First-principles data

Crystal & Case & Theory & d$_{min}$(Mn-Ni) [Å] & d$_{min}$(Mn-Al) [Å] & GB expansion along the plane normal, referenced to the clean GB [Å] & Magnetic moment of the Mn solute [Bohr magnetons] \\
\hline
Mn substituting for Al at the Σ3 (112)[1$\bar{1}$0] symmetric tilt grain boundary in CsCl-type NiAl & 2.49 solute atoms per nm² & r2SCAN & 2.49 & 2.54 & 0.01 & 3.65 \\